Ti₃VC₂N₂ (space group Cm, No. 8) was studied in r2SCAN+rVV10, where its mean density of states in a window of roughly ±0.2 eV centred on EF equals 0.404 states/eV per atom.